Simulation summary

Ta4CO2N in P4/mmm by r²SCAN -> theoretical density 14.05 g/cm3, average nearest-neighbour interatomic distance 2.163 angstrom, cell parameter a 2.969 angstrom, c 20.96 angstrom, average distance from the Ta site to its 6 nearest neighbors 2.314 angstrom
NiCuSrP₂ in C2 by r²SCAN -> theoretical density 5.688 g/cm3, average nearest-neighbour interatomic distance 2.476 angstrom, cell parameter a 5.727 angstrom, unit cell dimension b 17.19 angstrom, c 5.618 angstrom, lattice angle β of the conventional cell 120.6 °